DFT results

r²SCAN on r²SCAN+rVV10 geometries run on bare β-Ga2O3(010), surface Ga atom (bonded to 3 O, and to F of the adsorbate; 0.1 Å above the adsorbate-free surface's top heavy atom) beside reacted WF6 (split into F5W (on Ga and O) and F (on Ga)), coverage 0.73 per nm² (remark: the surface is metastable, as it has a lower form; other products may be lower) finished: Bader charge on Ga in the ground state = 1.92 e, Ga Bader charge (core-hole state, incl. hole charge) = 2.33 e
r2SCAN run on wurtzite GaN (space group P63mc), interstitial Ti, charge +4 finished: QTAIM charge of a single Ga atom 2.7 Å away from the defect centre = 1.58 e, avg. Bader charge (2 Ga sites, 3.7 Å from defect center) = 1.64 e, QTAIM charge of a single N atom 3.7 Å away from the defect centre = -1.59 e